formula & symmetry & case & theory & remark & result \\
\hline
NH2NH adsorbed on Rh(211) precovered with 5.6 Cl per nm² & - & 1.07 nm² cell & rev-vdW-DF2 & - & minimum adsorbate–surface N–Rh distance 2.03 Å; longest N-H bond length in the adsorbate 1.05 Å; d(N–N) in the adsorbate 1.44 Å \\
aminated monoclinic HfO2(001) (bridging NH2: 3.8 nm⁻², bridging OH: 3.8 nm⁻²) & - & surface Hf atom (bonded to 5 O and N, and to O of the adsorbate; 1.3 Å below the adsorbate-free surface's top heavy atom) beside intact adsorbed H2O2, 0.95 nm⁻² coverage & r2SCAN+rVV10 & the surface is metastable, as it has a lower form & d_min(Hf–O) 2.02 Å; largest bonded Hf–O distance 2.22 Å; Hf-N bond distance 2.21 Å; d(Hf–O_ads) 2.42 Å \\
Mn monomer on Ru(10-10) & - & - & transition-state theory on RPBE with PBEsol's prefactor & the same calculation in r2SCAN+rVV10 missed its lab check on barriers; the slab's magnetism may be an artefact; only a scale, as the barrier is under 3 kT & single-path hopping rate in the most favorable direction at 250 °C 3e+11 s⁻¹; single-path hopping rate in the most favorable direction at 400 °C 5.3e+11 s⁻¹ \\
(2×1) Ge(100) with one hydrogen atom chemisorbed on each atom of the surface dimers & - & etch step (*Ge)2(*GeH)Ge• + FNO(g) → (*Ge)2(*GeH)GeF + NO(g) (the dangling bond taking F from FNO), 1.28 nm² surface cell & r2SCAN+rVV10 & this method missed its lab check on barriers; no saddle was found; semilocal DFT tends to lower or remove radicals' barriers; the barrier from the intact adsorbed state is unknown & barrier height above the first point on the reaction path 0.00 eV; overall E_a (max. rise from any state to a later one, incl. desorption) 0.25 eV \\
Hf(OiPr)4 adsorbed on Si0.5Ge0.5(100)-(2×1), with one H on each dimer atom & - & non-dissociative adsorption, θ = 0.41 nm⁻² & r2SCAN+rVV10 & one random arrangement of the alloy; at best metastable, as a reacted form is lower in r2SCAN+rVV10 & adsorbate net charge from Bader analysis -0.03 e; E_vac(after adsorption) − E_vac(before adsorption) -0.31 eV \\
Si–N bond cleavage in Si(NH2)2(OH)-N(SiH3)2 (a silicon nitride cluster model) by OH⁻ with N(CH3)4⁺ in aqueous solution & - & with 3 extra water molecules treated explicitly, 1 mol L⁻¹ preassembled etchant, via an associative pathway & ωB97M-V/C-PCM//B3LYP-D4 & this method missed its lab check; the change with temperature is unreliable; ωB97M-V's Si-N barriers are far below those from measured etch rates & log10 of the pseudo-first-order Eyring rate constant per bond in s⁻¹ at 80 °C and 1 mol/L preassociated etchant 3.1 \\
ordered Sc0.125Al0.875N & No. 8 & vanadium at the Al position, ordered alloy, Wyckoff position 2a, coordinated by 4 N at an average distance of 1.91 Å & r2SCAN meta-GGA & - & Q_Bader(V), q = +2 2.03 e; Q_Bader(V), q = +1 1.88 e; Q_Bader(V), q = 0 1.68 e; Q_Bader(V), q = -1 1.39 e; Q_Bader(V), q = -2 1.00 e \\
rhombohedral LaAlO3 & R-3c & N on O's site, net spin 0 μB at charge +3 and 1 μB at charge +2, in a metastable form at charge +2 & HSE06 hybrid DFT & it has rearranged away from the named sites; one charge is never the lowest (negative U); such energies were too low in their lab check & vertical optical transition energy for electron ionization at q = +2 2.45 eV; vertical emission energy for radiative capture of a hole by the defect in charge state +2 3.02 eV \\
MgO (magnesium oxide) & No. 225 & C at the O position, net spin moment: 1 μB for charge +3, 2 μB for charge +2, metastable defect configuration for charge +2 & HISS & it has rearranged away from the named sites; one charge is never the lowest (negative U); such barriers missed their lab check, and real ones can be far lower & Marcus-theory energy barrier to electron capture, initial charge +3 0.28 eV; classical barrier for hole capture at charge state +2 (configuration-coordinate diagram) 1.88 eV; E_b (Marcus), hole capture, q = +2 1.34 eV \\
the gas-phase ligand exchange SiBr3CH3 + Al(CH3)3 → SiBr2(CH3)2 + Al(CH3)2Br & - & - & CCSD(T)//ωB97X-D3(BJ) & not checked against measurements & H(products) − H(reactants) at 298 K -97.4 kJ/mol \\
AlN(10-10) with each topmost Al capped by one NH2 and each topmost N by one H & - & etch step *Al + *NH + HF(g) + NH3(g) → *Al-F + *NH-H + NH3(g) (HF splitting its H-F bond over Al and NH, with NH3 as the proton's relay), 0.93 nm² surface cell & rev-vdW-DF2//r2SCAN+rVV10 & not checked against measurements; other bonds change too & reaction energy from separated reactants to separated products -0.65 eV; energy of reaction from infinitely separated reactants to surface-bound products prior to desorption -1.28 eV; energy required to desorb the volatile reaction product 0.63 eV \\
BN (boron nitride) & No. 216 & S–Mg complex (S_N–Mg_B), charge 0, atom: S with 3 B at 1.78 Å and 1 Mg at 2.16 Å, part of the defect & r2SCAN ΔSCF & such values missed their lab check, which had only other elements & ΔE_B(S 2p) relative to S_N (q = +1) -1.78 eV; S 2p BE shift due to initial-state effects, relative to the S-on-N defect at q = +1 -1.91 eV; core-hole screening contribution to the S 2p binding-energy shift with respect to substitutional S_N with charge +1 0.13 eV \\